Calculated properties

ScGaO3 (R32) (-1% biaxial strain in the (0001) plane) was studied in CHGNet 0.3.0 (machine-learned potential), where its volume equals 10.9 Å³ per atom.

Fe3Ni3Cd2C2 (P4mm) was studied in PET-OMat-S (machine-learned potential), where its bulk modulus equals 169 GPa.